Calculated properties

Task: estimate the DFT-PBE result for Ni4GeSi3 (Pm).
Answer: average volume per atom 12.6 Å³ per atom

Task: estimate the r2SCAN+D3(BJ) result for Sn3GeS4Se4 (P-3m1).
Answer: average volume per atom 23.7 Å³ per atom

Q: What does DFT-PBEsol give for Co3C (Pnma)?
A: The average volume per atom is 8.7 Å³ per atom.

Q: What does DFT-r2SCAN give for In6PAs4Sb (Pm) (biaxially strained by +2% in the (001) plane)?
A: The average volume per atom is 29.9 Å³ per atom.

Q: What does DFT-r2SCAN give for W4MoCAs4 (P3m1)?
A: The average volume per atom is 14.9 Å³ per atom.

Task: estimate the MEAM (force field) result for Fe2CoNi (P4/mmm) (-2.25% biaxial strain in the (001) plane).
Answer: average volume per atom 11.5 Å³ per atom

Q: What does PBE+U give for ZrVO4 (Pnna)?
A: The average volume per atom is 10.7 Å³ per atom.

Q: What does DFT-PBEsol give for NaVO2 (R-3m) (biaxially strained by +1.5% in the (001) plane) (remark: not the ground state)?
A: The average volume per atom is 10.4 Å³ per atom.